rhombohedral Bi3S4 (R-3m, No. 166)
functional: r²SCAN+rVV10
DOS at the Fermi level: 0.32 per eV per atom

triclinic C4H18N2O9P2Zn (P-1, No. 2)
functional: r²SCAN+rVV10
B/G: 2.70
speed of longitudinal sound waves: 4.62 km/s
sound velocity v_T (shear mode): 2.30 km/s
v_m: 2.58 km/s
Debye temperature: 376 K
minimum lattice contribution to the thermal conductivity: 1.2 W/mK

LaAl4Am3O12 (C2)
functional: DFT (r2SCAN)
Am-site μ_spin magnitude (incl. SOC): 5.31 μB
total m_s (with SOC): 5.83 μB per formula unit

tetragonal CaGdON (P4/mmm, No. 123)
functional: DFT (r2SCAN)
electron effective mass: 0.10 m0

orthorhombic WCoNi6 (Fmmm, No. 69)
functional: DFT (r2SCAN)
net spin moment: 0.0 Bohr magnetons per atom

BaSrPH (Amm2)
functional: r²SCAN+rVV10
mean atomic volume: 27 Å³/atom

hexagonal RbAs4O6F (P6/mmm, No. 191)
functional: r²SCAN+rVV10
calculated minimum direct energy gap: 3.87 eV

rhombohedral LiErS2 (R-3m, No. 166)
functional: DFT (r2SCAN)
mean atomic volume: 20 Å³/atom